Simulation summary

| compound | symmetry | method | result |
|---|---|---|---|
| Rb2MnBr4 | P21/m | r2SCAN+U+rVV10 | hole mass (along b) 1.3 m_e; hole mass (at 4° from a) 18 m_e; hole mass (at 4° from the normal to the ab plane) 25 m_e |
| Tl2TcI2Br4 | C2/m, monoclinic | r2SCAN+rVV10 | hole mass (at 20° from a) 0.97 m_e; hole mass (at 20° from the normal to the ab plane) 1.2 m_e; hole mass (along b) 4.8 m_e |
| Ni2ScSbO6 | R3, rhombohedral | r2SCAN+U | hole mass (in the ab plane) 7.4 m_e; hole mass (along c) 4.5 m_e |
| RbIF8 | P4/nmm | r²SCAN | hole mass (in the ab plane) 45 m_e |
| Ba2SrI6 | P-62m | r2SCAN+rVV10 | hole mass (in the ab plane) 2.6 m_e; hole mass (along c) 1.6 m_e |
| Cs4GaBr7 | C2 | r2SCAN+rVV10 | hole mass (along a) 15 m_e; hole mass (normal to the ab plane) 48 m_e |
| potassium nickel iron bromide (KNiFe2Br8) | P1, triclinic | r2SCAN+U+rVV10 | hole mass (along [1−10]) 3.3 m_e; hole mass (at 2° from [110]) 32 m_e |
| Li3AtCl2 | Imm2, orthorhombic | r²SCAN | hole mass (along a) 0.31 m_e; hole mass (along b) 25 m_e; hole mass (along c) 30 m_e |